{"compound": "W2SiGe", "space_group": "P2/m", "method": "r²SCAN", "average distance from the W site to its 12 nearest neighbors [Å]": 2.810}